Within BLYP+D3(BJ), InGa2Al2Sb5 (space group I-4m2) is found to have a calculated E_gap of 0.25 eV. β-PbO2 (space group P42/mnm) (+1.5% biaxial strain in the (110) plane, other dimensions held) was studied in DFT-HSE06, where its calculated E_gap equals 0.22 eV. Experimentally, unstrained PbO2 (β, P42/mnm) has an optical gap of 1.7 eV. Within r²SCANh, SrCaSc4O8 (space group F-43m) (+2.25% biaxial strain in the (110) plane) is found to have a calculated E_gap of 5.05 eV. Within B1WC, Al3NP2 (space group Imm2) is found to have a calculated E_gap of 1.15 eV. Within HISS, cubic TiC (under uniaxial strain of -1% in the [111] direction) is found to have a calculated E_gap of 0.00 eV. Within HISS, Ba2MgInAu4Zn4 (space group C2/m) is found to have a calculated E_gap of 0.00 eV. Within optB86b-vdW, wurtzite ZnSe is found to have a calculated E_gap of 1.25 eV. Experimentally, it has a band gap of 2.8 eV (wurtzite). Sn4SiGe3 (space group Pmm2) (+6.75% shear strain between [001] and [100]) was studied in mBEEF, where its calculated E_gap equals 0.00 eV. RbAu (space group P-6m2, hexagonal) was studied in mBJ, where its calculated E_gap equals 2.40 eV. Mg2OS (space group I-42d, tetragonal) was studied in DFT-HSE06, where its calculated E_gap equals 3.70 eV. MgHgZn2Te4 (space group I-42m) was studied in DFT-HSE06, where its calculated E_gap equals 1.79 eV. Within rVV10, NbMo3S2Se6 (space group P3m1, trigonal) is found to have a calculated E_gap of 0.00 eV. ordered Al0.5Sc0.5N (space group P-4m2, tetragonal) was studied in DFT-HSE06, where its calculated E_gap equals 3.39 eV. Zr10AgAu (space group C2/m, monoclinic) was studied in DFT-r2SCAN, where its calculated E_gap equals 0.00 eV. Ti3Sn (space group Pmmn, orthorhombic) (constrained to the Ti3Al lattice) was studied in DFT-r2SCAN, where its calculated E_gap equals 0.00 eV. Within DFT-r2SCAN, SrH2CdO2Cl2 (space group P3m1, trigonal) is found to have a calculated E_gap of 3.75 eV.